Computed values

Calculations on the reaction AsH2C(CH3)3(g) → AsHC(CH3)3* + H* (dissociative adsorption) at neighbouring atoms of two dimers in one row (bare Si and bare Si) on clean Si(001) 2×1 (surface supercell of 2.36 nm²) with RPBE//r²SCAN+rVV10 (remark: not checked against measurements) yield an adsorption energy before reaction (negative if bound) of -0.57 eV.
With r²SCAN+rVV10, we obtain for the etch step (*O)SiF3 + CF2(g) → SiF3-CF2-*O (CF2 inserting into the Si-O back bond; once the site has reacted with 1 HF) on α-quartz SiO2(0001) with 9.7 F per nm² (1.44 nm² cell) (remark: not checked against measurements) an adsorption energy before reaction (negative if bound) of -0.26 eV and a reaction energy (from the separated reactants to the product) of -0.65 eV.